{"formula": "Pd3TiSi8", "sg": "Pm-3m", "xc": "SevenNet-0 (machine-learned potential)", "remark": "without LO-TO splitting", "top zone-centre optical mode [1/cm]": 246}
{"formula": "SeS (selenium monosulfide)", "sg": "P1", "case": "+3% (010) biaxial strain", "xc": "HSEsol", "calculated E_gap [eV]": 2.3}
{"formula": "Al2PAs", "sg": "R3m", "case": "+0.75% biaxial strain in the (0001) plane", "xc": "DFT (LDA)", "V/N [A^3/atom]": 22}
{"formula": "MgPo (magnesium polonide)", "sg": "F-43m", "xc": "DFT-PBEsol", "hole effective mass (harmonic mean over directions) [m0]": 0.220, "isotropic shear modulus μ (Hill approximation) [GPa]": 9.23, "E_Hill [GPa]": 25.15, "stiffness matrix element C11 [GPa]": 37.96, "stiffness matrix element C12 [GPa]": 26.82}
{"formula": "rocksalt aluminum nitride", "case": "uniaxial strain ∥ [111]: +0.8%", "xc": "DFT-r2SCAN", "energy relative to the unstrained structure [meV per atom]": 1.123, "longitudinal stress in uniaxial tension (+) or compression (−) [GPa]": 5.723}
{"formula": "GaZr2", "sg": "I4/mcm", "xc": "r²SCAN+SOC", "calculated E_gap [eV]": 0.0, "observed": "band gap 0 eV (C16, a metal, no gap)"}
{"formula": "Al2InSc2N5", "sg": "R-3m", "case": "-2.4% (0001) biaxial strain", "xc": "PET-MAD-S 1.6 (machine-learned potential)", "V/N [A^3/atom]": 10}
{"formula": "MoN (molybdenum mononitride)", "sg": "P63/mmc", "xc": "TPSS", "DOS within ~0.2 eV of E_F [states/eV per atom]": 0.383}
{"formula": "GaAsS4", "sg": "I-4", "case": "on the lattice of InAsS4", "xc": "DD-RSH-CAM", "calculated E_gap [eV]": 3.8}
{"formula": "Si5C", "sg": "I-4m2", "case": "at p = 10 GPa", "xc": "PBEsol+D3(BJ)", "DOS within ~0.2 eV of E_F [states/eV per atom]": 0.072}
{"formula": "β-barium hexafluorozirconate", "xc": "evGW@r²SCAN", "calculated E_g (direct) [eV]": 12.06}
{"formula": "W2Mo2Se7S", "sg": "Cm", "case": "uniaxial strain ∥ [001]: -1.5%", "xc": "r²SCAN+D3(BJ)", "remark": "without LO-TO splitting", "top zone-centre optical mode [1/cm]": 415}
{"formula": "Al3GaAsSb3", "sg": "P3m1", "case": "uniaxial strain ∥ [0001]: -1.2%", "xc": "PET-OMAD-S (machine-learned potential)", "V/N [A^3/atom]": 27}
{"formula": "IrCo2V3", "sg": "C2/m", "xc": "DFT-r2SCAN", "V/N [A^3/atom]": 12}
{"formula": "LaLiTe2", "sg": "R-3m", "xc": "B3PW91", "calculated E_gap [eV]": 2.1}
{"formula": "CuHf4Sc", "sg": "P4/mmm", "xc": "rVV10", "calculated E_gap [eV]": 0.0}
{"formula": "Cd2Mn2SSe3", "sg": "R3m", "xc": "SevenNet-l3i5 (machine-learned potential)", "remark": "not the ground state", "bulk modulus K [GPa]": 62}
{"formula": "GeSiS4", "sg": "I-4", "xc": "PET-OMAD-S (machine-learned potential)", "bulk modulus K [GPa]": 27}
{"formula": "ZnAu2Cu", "sg": "I-4m2", "xc": "HSEsol", "DOS within ~0.2 eV of E_F [states/eV per atom]": 0.241, "average v_F [10⁵ m/s]": 13.62}
{"formula": "Ti2PbCaO6", "sg": "P4mm", "xc": "OFR2", "V/N [A^3/atom]": 12}
{"formula": "Ga2CaAs2O7", "sg": "R32", "xc": "DFT-PBEsol", "hole effective mass (harmonic mean over directions) [m0]": 2.913}
{"formula": "Zr3ScO", "sg": "Pm-3m", "xc": "DFT (LDA)", "remark": "without LO-TO splitting", "top zone-centre optical mode [1/cm]": 486}
{"formula": "ZnPt3Ca2", "sg": "R-3m", "xc": "DFT-r2SCAN", "ΔE_f [eV per atom]": -1.0}
{"formula": "In3Ir2Zr3", "sg": "P-62m", "xc": "DFT-PBEsol", "V/N [A^3/atom]": 20}